| Compound | Case | Functional | Remark | Result |
|---|---|---|---|---|
| unmodified ruthenium (0001) | ordered monolayer of the thiol C12H23F3S (R-SH → RS* + ½ H2, R = 12,12,12-trifluorododecyl), coverage 4.54 molecules nm⁻², 2 per surface cell | rev-vdW-DF2 | not checked against measurements | monolayer formation energy per molecule from the uncoated substrate and the vapor (negative values favorable) -3.11 eV; ΔE_rxn per unit area (vs uncoated surface + gas, negative if exothermic) -14.1 eV/nm²; Φ_bare 5.34 eV |
| unmodified molybdenum (110) | ordered monolayer of the phosphonic acid C10H6F17O3P (R-PO(OH)2 → RPO3H* + ½ H2, R = 1H,1H,2H,2H-perfluorodecyl), coverage 2.38 molecules nm⁻², 1 per surface cell | BEEF-vdW on rev-vdW-DF2 geometries | not checked against measurements | monolayer formation energy per molecule from the uncoated substrate and the vapor (negative values favorable) -3.08 eV; Φ_bare 4.80 eV |
| adsorbate-free anatase TiO2(101) | ordered monolayer of the phosphonic acid C11H25O4P (R-PO(OH)2 → RPO3H* + H*, R = 11-hydroxyundecyl, H* on a surface anion), coverage 3.45 molecules nm⁻², 2 per surface cell | r2SCAN+rVV10 on rev-vdW-DF2 geometries | not checked against measurements | monolayer formation energy per molecule from the uncoated substrate and the vapor (negative values favorable) -3.30 eV |
| bare Cu(100) | ordered monolayer of the sulfonic acid C12H26O3S (R-SO3H → RSO3* + ½ H2, R = dodecyl), 5.26 molecules per nm², 2 per cell | rev-vdW-DF2 | not checked against measurements | monolayer formation energy per molecule from the uncoated substrate and the vapor (negative values favorable) -2.04 eV; ΔE_rxn per unit area (vs uncoated surface + gas, negative if exothermic) -10.7 eV/nm²; Φ_bare 4.81 eV |
| bare m-HfO2(001) surface | ordered monolayer of the sulfonic acid C4H10O3S (R-SO3H → RSO3* + H*, R = butyl, H* on a surface anion), coverage 3.79 molecules nm⁻², 1 per surface cell | BEEF-vdW on rev-vdW-DF2 geometries | not checked against measurements | monolayer formation energy per molecule from the uncoated substrate and the vapor (negative values favorable) -2.39 eV |
| bare AlN(10-10) | ordered monolayer of the thiol C8H18S (R-SH → RS* + H*, R = octyl, H* on a surface anion), 3.24 molecules per nm², 1 per cell | optB88-vdW on rev-vdW-DF2 geometries | not checked against measurements | monolayer formation energy per molecule from the uncoated substrate and the vapor (negative values favorable) -3.92 eV |
| clean TiN(100) surface | ordered monolayer of the phosphonic acid C6H7O3P (R-PO(OH)2 → RPO3H* + ½ H2, R = phenyl), coverage 3.74 molecules nm⁻², 1 per surface cell | rev-vdW-DF2 | not checked against measurements | monolayer formation energy per molecule from the uncoated substrate and the vapor (negative values favorable) -3.38 eV; ΔE_rxn per unit area (vs uncoated surface + gas, negative if exothermic) -12.6 eV/nm²; Φ_bare 3.20 eV |
| bare m-WO3(001) surface | ordered monolayer of the carboxylic acid C12H24O2 (R-COOH → RCOO* + H*, R = undecyl, H* on a surface anion), coverage 1.84 molecules nm⁻², 1 per surface cell | BEEF-vdW on rev-vdW-DF2 geometries | not checked against measurements; protons moved, so the layer isn't quite the equation's product | monolayer formation energy per molecule from the uncoated substrate and the vapor (negative values favorable) -1.54 eV |